Calculations on a substitutional Co dopant (Co_C) in diamond (carbon) (charge 0, spin 1/2, about C2v symmetry, nucleus: C with 3 C at 1.48 to 1.52 Å and 1 Co at 1.73 Å, 1.73 Å from the atom with the most spin, mean of 2 alike) with hybrid DFT (HSE06) yield an isotropic ¹³C hyperfine coupling constant of 22.8 MHz, a ¹³C anisotropic hyperfine parameter b (A∥ = a + 2b) of 18.6 MHz, an integrated spin magnetization in the atom's Voronoi volume of 0.144 electrons, a site-projected net spin of s character (PAW sphere) of 0.006 electrons and a p-projected spin magnetization within the atom's PAW sphere of 0.090 electrons.